formula & symmetry & case & method & remark & calculated Eg [eV] & measured \\
\hline
Ge2Hg2STe3 & P4/mmm & - & SCAN & - & 0.00 & - \\
cristobalite-type germanium dioxide & P41212 & +2% strain along [100], no Poisson relaxation & DD-RSH-CAM & - & 8.29 & unstrained GeO2 (rutile, P42/mnm): band gap 4.68 eV \\
CrCuAl & I4mm & - & mBEEF & not the ground state; doubtful & 0.00 & - \\
Sc3O & P63/mcm & - & DFT-LDA & - & 0.00 & - \\
C6H3F5O3Se & P-1 & at a pressure of 1.5 GPa & HSE06+D3(BJ) & - & 4.73 & - \\
C2HgN2Se2 & P21/c & - & HSE06+D3(BJ) & - & 3.15 & - \\
CoIn6 & P4/mmm & +1% [100] uniaxial strain & HISS & - & 0.00 & - \\
HfPtSSe3 & Cm & - & LMBJ & - & 1.04 & - \\
TiGeSe & P4/nmm & -0.5% [100] uniaxial strain & HSE06 hybrid DFT & - & 0.00 & - \\
Pt4AgPdSi2 & Cm & - & HSE06 hybrid DFT & - & 0.00 & - \\
ordered VPtS3Te0.5Se0.5 & Cm & - & HSE06 hybrid DFT & - & 0.00 & - \\
Ca3AsClBr2 & P4/mmm & - & DFT (PBEsol) & - & 1.51 & - \\
Cu5Zn2Al & I4/mmm & - & HSE06 hybrid DFT & - & 0.00 & - \\
RbLiCrO4 & P63 & - & TPSS & - & 2.82 & - \\
Cs3AlF6 & Fm-3m & - & HSE06 hybrid DFT & - & 8.45 & - \\
Y2AuPd3 & P4mm & +1.5% strain along [100], no Poisson relaxation & BEEF-vdW & - & 0.00 & - \\